Calculated properties

C₅H₁₀Cl₂CuN₄ (space group P1̄, #2) was studied in r2SCAN+rVV10, where its Cu 3d orbital occupancy per atom equals 9.3, its band center ε_3d − E_VBM of occupied Cu states equals -2.10 eV, its C 2p orbital occupancy per atom equals 2.8, its band center ε_2p − E_VBM of occupied C states equals -4.45 eV, its N 2p orbital occupancy per atom equals 3.0 and its band center ε_2p − E_VBM of occupied N states equals -4.89 eV.